DFT results

crystal & space group & method & result \\
\hline
AlPd$_4$SnY$_2$ & P$\bar{3}$m1, #164 & r2SCAN & resistivity–mean free path product along the worst axis 20.4 ×10⁻¹⁶ Ω m² \\
Ga$_2$Sc$_2$Sn & P4/mbm, #127 & r2SCAN & resistivity–mean free path product along the worst axis 27.2 ×10⁻¹⁶ Ω m² \\
Br$_8$CsH$_2$Re & C2/m, #12 & r2SCAN+rVV10 & resistivity–mean free path product along the worst axis 465 ×10⁻¹⁶ Ω m²; degree of transport spin polarisation 100 % \\
GaGeMg$_2$Sr & I4mm, #107 & r2SCAN & resistivity–mean free path product along the worst axis 40.8 ×10⁻¹⁶ Ω m² \\
Ge$_4$Ir$_2$La$_3$Pt$_2$ & Immm, #71 & r2SCAN & resistivity–mean free path product along the worst axis 36.0 ×10⁻¹⁶ Ω m² \\
Mg$_6$Pd$_5$Rh & Cmmm, #65 & r2SCAN & resistivity–mean free path product along the worst axis 16.9 ×10⁻¹⁶ Ω m² \\
CHf$_6$ & P$\bar{3}$1m, #162 & r2SCAN & resistivity–mean free path product along the worst axis 32.5 ×10⁻¹⁶ Ω m² \\
EuAuSb & P63/mmc & r2SCAN+rVV10 & resistivity–mean free path product along the worst axis 325 ×10⁻¹⁶ Ω m²; degree of transport spin polarisation 45 % \\
MgTe$_8$Zr$_4$ & C2/m, #12 & r2SCAN+rVV10 & resistivity–mean free path product along the worst axis 215 ×10⁻¹⁶ Ω m² \\
Ca$_4$Mg$_5$Sr & P4/mmm, #123 & r2SCAN & resistivity–mean free path product along the worst axis 14.0 ×10⁻¹⁶ Ω m² \\
AgInSnZr & Pmmm, #47 & r2SCAN & resistivity–mean free path product along the worst axis 19.1 ×10⁻¹⁶ Ω m² \\
Ag$_4$Mg$_2$Sr & I4/mmm, #139 & r2SCAN & resistivity–mean free path product along the worst axis 15.5 ×10⁻¹⁶ Ω m² \\
B$_2$Mn$_5$MoW$_2$ & P4/mbm, #127 & r2SCAN & resistivity–mean free path product along the worst axis 31.5 ×10⁻¹⁶ Ω m² \\
AuGa$_3$Pd$_4$Sr$_2$ & P$\bar{4}$m2, #115 & r2SCAN & resistivity–mean free path product along the worst axis 26.8 ×10⁻¹⁶ Ω m² \\
AgIn$_6$Sr$_2$ & P$\bar{3}$m1, #164 & r2SCAN & resistivity–mean free path product along the worst axis 19.7 ×10⁻¹⁶ Ω m² \\
IrPd$_5$Sc$_6$ & Cmmm, #65 & r2SCAN & resistivity–mean free path product along the worst axis 10.7 ×10⁻¹⁶ Ω m² \\
CoP$_2$Zr$_2$ & P6$_3$/mmc, #194 & r2SCAN & resistivity–mean free path product along the worst axis 44.9 ×10⁻¹⁶ Ω m² \\
AlSb$_3$Zr$_5$ & P6$_3$/mcm, #193 & r2SCAN & resistivity–mean free path product along the worst axis 34.0 ×10⁻¹⁶ Ω m² \\
Au$_4$In$_3$Sn & Pmm2, #25 & r2SCAN & resistivity–mean free path product along the worst axis 17.0 ×10⁻¹⁶ Ω m² \\
In$_4$MgTi$_2$ & I4/mmm, #139 & r2SCAN & resistivity–mean free path product along the worst axis 24.2 ×10⁻¹⁶ Ω m² \\
CrMnNbTa & P4mm, #99 & r2SCAN & resistivity–mean free path product along the worst axis 11.7 ×10⁻¹⁶ Ω m²; degree of transport spin polarisation -31 % \\
GeLaRh$_6$Si$_3$ & P$\bar{6}$m2, #187 & r2SCAN & resistivity–mean free path product along the worst axis 24.9 ×10⁻¹⁶ Ω m² \\
Al$_4$AuGa$_3$Sr$_2$ & P$\bar{4}$m2, #115 & r2SCAN & resistivity–mean free path product along the worst axis 64.7 ×10⁻¹⁶ Ω m² \\
IrRh$_2$Zn$_3$Zr$_3$ & P$\bar{6}$2m, #189 & r2SCAN & resistivity–mean free path product along the worst axis 21.4 ×10⁻¹⁶ Ω m² \\
BaSr2Ga & Cmcm & r2SCAN & resistivity–mean free path product along the worst axis 172 ×10⁻¹⁶ Ω m²; degree of transport spin polarisation -21 % \\
AgPtTe$_4$ & C2/m, #12 & r2SCAN+rVV10 & resistivity–mean free path product along the worst axis 20.9 ×10⁻¹⁶ Ω m² \\
AgLa$_5$ & Cm, #8 & r2SCAN & resistivity–mean free path product along the worst axis 28.6 ×10⁻¹⁶ Ω m²; degree of transport spin polarisation 1 % \\
ScTi4N5 & Immm & r2SCAN & resistivity–mean free path product along the worst axis 12.0 ×10⁻¹⁶ Ω m² \\
Ca$_3$InZn$_8$ & R3m, #160 & r2SCAN & resistivity–mean free path product along the worst axis 19.5 ×10⁻¹⁶ Ω m² \\
Al$_7$Hf$_6$ & R$\bar{3}$m, #166 & r2SCAN & resistivity–mean free path product along the worst axis 32.9 ×10⁻¹⁶ Ω m² \\
C$_2$Nb$_2$Ta & Immm, #71 & r2SCAN & resistivity–mean free path product along the worst axis 25.2 ×10⁻¹⁶ Ω m² \\
Rh$_4$RuV$_4$ & I4/mmm, #139 & r2SCAN & resistivity–mean free path product along the worst axis 16.6 ×10⁻¹⁶ Ω m² \\